First-principles data

Q: What does ωB97M(2)//PBE0-D3(BJ) give for the gas-phase reaction SnMe3 → SnMe2 + Me?
A: The enthalpy of bond dissociation at 298 K is 169.5 kJ mol⁻¹.

Q: What does PBE0-D3(BJ) give for the gas-phase reaction PtI → Pt + I (remark: not checked against measurements; spin-orbit coupling is treated only roughly; a ground state's spin is unsure)?
A: The enthalpy of bond dissociation at 298 K is 231.9 kJ mol⁻¹ and the entropy of reaction, ΔS_rxn (T = 298 K, P = 1 bar) is 97 J/(mol K).

Task: estimate the r²SCAN-D4//PBE0-D3(BJ) result for the gas-phase reaction AsMe2(SH) → AsMe2 + SH (remark: not checked against measurements).
Answer: enthalpy of bond dissociation at 298 K 265.1 kJ mol⁻¹

Task: estimate the CCSD(T)//PBE0-D3(BJ) result for the gas-phase reaction AlH2(NHMe) → AlH2 + NHMe (remark: not checked against measurements).
Answer: enthalpy of bond dissociation at 298 K 427.0 kJ mol⁻¹

Q: What does PBE0-D3(BJ) give for the gas-phase reaction In(SiMe3)3 → In(SiMe3)2 + SiMe3 (remark: not checked against measurements)?
A: The enthalpy of bond dissociation at 298 K is 242.2 kJ mol⁻¹ and the entropy of reaction, ΔS_rxn (T = 298 K, P = 1 bar) is 182 J/(mol K).

Task: estimate the r²SCAN-D4//PBE0-D3(BJ) result for the gas-phase reaction In(NMe2)2(OH) → In(NMe2)2 + OH (remark: not checked against measurements).
Answer: enthalpy of bond dissociation at 298 K 323.6 kJ mol⁻¹

Q: What does PBE0-D3(BJ) give for the gas-phase reaction GaF3(NMe3) → GaF3 + NMe3 (remark: this method missed its lab check)?
A: The enthalpy of bond dissociation at 298 K is 175.1 kJ mol⁻¹ and the entropy of reaction, ΔS_rxn (T = 298 K, P = 1 bar) is 163 J/(mol K).

Q: What does r²SCAN-D4//PBE0-D3(BJ) give for the gas-phase reaction AlMe(OH)2 → Al(OH)2 + Me (remark: not checked against measurements)?
A: The enthalpy of bond dissociation at 298 K is 324.0 kJ mol⁻¹.

Q: What does CCSD(T)//PBE0-D3(BJ) give for the gas-phase reaction RhCp(chd) → Rh(chd) + Cp (chd: 1,3-cyclohexadiene) (remark: not checked against measurements; a structure keeps a stray imaginary mode)?
A: The enthalpy of bond dissociation at 298 K is 474.1 kJ mol⁻¹.

Q: What does r²SCAN-D4//PBE0-D3(BJ) give for the gas-phase reaction Hf(NMe2)(OiPr)3 → Hf(OiPr)3 + NMe2 (remark: not checked against measurements)?
A: The enthalpy of bond dissociation at 298 K is 352.2 kJ mol⁻¹.

Task: estimate the ωB97M-V//PBE0-D3(BJ) result for the gas-phase reaction HfCp2(NMe2)2 → HfCp2(NMe2) + NMe2 (remark: not checked against measurements).
Answer: enthalpy of bond dissociation at 298 K 311.3 kJ mol⁻¹, ΔGr at 298 K and 1 bar 251 kJ mol⁻¹, ΔGr at 500 K and 1 bar 211 kJ mol⁻¹ and ΔGr at 700 K and 1 bar 172 kJ mol⁻¹

Task: estimate the ωB97M(2)//PBE0-D3(BJ) result for the gas-phase reaction VCl3I → VCl3 + I.
Answer: enthalpy of bond dissociation at 298 K 191.5 kJ mol⁻¹

Task: estimate the r²SCAN-D4//PBE0-D3(BJ) result for the gas-phase reaction S(OtBu)2 → S(OtBu) + OtBu (remark: not checked against measurements).
Answer: enthalpy of bond dissociation at 298 K 250.3 kJ mol⁻¹

Task: estimate the ωB97M(2)//PBE0-D3(BJ) result for the gas-phase reaction Ru(C6H6)(C4H6) → Ru(C4H6) + C6H6 (C4H6: butadiene) (remark: not checked against measurements; far from the other functionals).
Answer: enthalpy of bond dissociation at 298 K 351.5 kJ mol⁻¹

Task: estimate the CCSD(T)//PBE0-D3(BJ) result for the gas-phase reaction Sc(iPr)Cl2 → ScCl2 + iPr (remark: not checked against measurements).
Answer: enthalpy of bond dissociation at 298 K 274.0 kJ mol⁻¹

Q: What does r²SCAN-D4//PBE0-D3(BJ) give for the gas-phase reaction NbO(OtBu)3 → NbO(OtBu)2 + OtBu (remark: not checked against measurements)?
A: The enthalpy of bond dissociation at 298 K is 451.6 kJ mol⁻¹.

Q: What does ωB97M-V//PBE0-D3(BJ) give for the gas-phase reaction BH2(NMe2) → BH(NMe2) + H (remark: not checked against measurements)?
A: The enthalpy of bond dissociation at 298 K is 450.3 kJ mol⁻¹, the ΔGr at 298 K and 1 bar is 413 kJ mol⁻¹, the ΔGr at 500 K and 1 bar is 387 kJ mol⁻¹ and the ΔGr at 700 K and 1 bar is 360 kJ mol⁻¹.

Q: What does CCSD(T)//PBE0-D3(BJ) give for the gas-phase reaction SiCl3(OtBu) → SiCl3 + OtBu (remark: not checked against measurements)?
A: The enthalpy of bond dissociation at 298 K is 502.7 kJ mol⁻¹.

Task: estimate the ωB97M-V//PBE0-D3(BJ) result for the gas-phase reaction ScBr → Sc + Br (remark: not checked against measurements; spin-contaminated; a ground state's spin is unsure).
Answer: enthalpy of bond dissociation at 298 K 362.7 kJ mol⁻¹, ΔGr at 298 K and 1 bar 332 kJ mol⁻¹, ΔGr at 500 K and 1 bar 311 kJ mol⁻¹ and ΔGr at 700 K and 1 bar 289 kJ mol⁻¹

Q: What does PBE0-D3(BJ) give for the gas-phase reaction GaCl3(NCMe) → GaCl3 + MeCN (NCMe: acetonitrile) (remark: this method missed its lab check)?
A: The enthalpy of bond dissociation at 298 K is 85.4 kJ mol⁻¹ and the entropy of reaction, ΔS_rxn (T = 298 K, P = 1 bar) is 137 J/(mol K).

Task: estimate the ωB97M(2)//PBE0-D3(BJ) result for the gas-phase reaction MnCp(CO)2(CNMe) → MnCp(CO)(CNMe) + CO (CNMe: methyl isocyanide) (remark: this method missed its lab check; far from the other functionals).
Answer: enthalpy of bond dissociation at 298 K 301.7 kJ mol⁻¹

Task: estimate the r²SCAN-D4//PBE0-D3(BJ) result for the gas-phase reaction Si(OH)2 → Si(OH) + OH (remark: not checked against measurements).
Answer: enthalpy of bond dissociation at 298 K 510.4 kJ mol⁻¹

Task: estimate the PBE0-D3(BJ) result for the gas-phase reaction Ti(GeH3)Cl3 → TiCl3 + GeH3 (remark: not checked against measurements).
Answer: enthalpy of bond dissociation at 298 K 153.3 kJ mol⁻¹ and entropy of reaction, ΔS_rxn (T = 298 K, P = 1 bar) 159 J/(mol K)

Q: What does ωB97M-V//PBE0-D3(BJ) give for the gas-phase reaction ScCl3(NMe3) → ScCl3 + NMe3 (remark: not checked against measurements)?
A: The enthalpy of bond dissociation at 298 K is 177.0 kJ mol⁻¹, the ΔGr at 298 K and 1 bar is 128 kJ mol⁻¹, the ΔGr at 500 K and 1 bar is 93 kJ mol⁻¹ and the ΔGr at 700 K and 1 bar is 59 kJ mol⁻¹.

Task: estimate the ωB97M(2)//PBE0-D3(BJ) result for the gas-phase reaction Al(NMe2)2 → Al(NMe2) + NMe2 (remark: not checked against measurements).
Answer: enthalpy of bond dissociation at 298 K 193.2 kJ mol⁻¹

Task: estimate the PBE0-D3(BJ) result for the gas-phase reaction Ni(CO)4 → Ni(CO)3 + CO (remark: this method missed its lab check).
Answer: enthalpy of bond dissociation at 298 K 111.9 kJ mol⁻¹ and entropy of reaction, ΔS_rxn (T = 298 K, P = 1 bar) 160 J/(mol K)

Task: estimate the CCSD(T)//PBE0-D3(BJ) result for the gas-phase reaction La(NHMe)3 → La(NHMe)2 + NHMe (remark: not checked against measurements).
Answer: enthalpy of bond dissociation at 298 K 353.8 kJ mol⁻¹

Q: What does r²SCAN-D4//PBE0-D3(BJ) give for the gas-phase reaction MoO2Cl2(CO) → MoO2Cl2 + CO (remark: this method missed its lab check; a ligand is only loosely held)?
A: The enthalpy of bond dissociation at 298 K is 5.3 kJ mol⁻¹.

Task: estimate the ωB97M-V//PBE0-D3(BJ) result for the gas-phase reaction Be(NH2)2 → Be(NH2) + NH2 (remark: not checked against measurements).
Answer: enthalpy of bond dissociation at 298 K 500.5 kJ mol⁻¹, ΔGr at 298 K and 1 bar 453 kJ mol⁻¹, ΔGr at 500 K and 1 bar 422 kJ mol⁻¹ and ΔGr at 700 K and 1 bar 391 kJ mol⁻¹

Q: What does r²SCAN-D4//PBE0-D3(BJ) give for the gas-phase reaction MgCp2(thf) → MgCp2 + THF (thf: tetrahydrofuran) (remark: not checked against measurements)?
A: The enthalpy of bond dissociation at 298 K is 28.9 kJ mol⁻¹.

Q: What does ωB97M-V//PBE0-D3(BJ) give for the gas-phase reaction ZnMeEt → ZnMe + Et (remark: this method missed its lab check)?
A: The enthalpy of bond dissociation at 298 K is 281.5 kJ mol⁻¹, the ΔGr at 298 K and 1 bar is 233 kJ mol⁻¹, the ΔGr at 500 K and 1 bar is 199 kJ mol⁻¹ and the ΔGr at 700 K and 1 bar is 165 kJ mol⁻¹.

Q: What does PBE0-D3(BJ) give for the gas-phase reaction ZrEt → Zr + Et (remark: not checked against measurements; a ground state's spin is unsure; spin-orbit coupling is treated only roughly)?
A: The enthalpy of bond dissociation at 298 K is 234.9 kJ mol⁻¹ and the entropy of reaction, ΔS_rxn (T = 298 K, P = 1 bar) is 122 J/(mol K).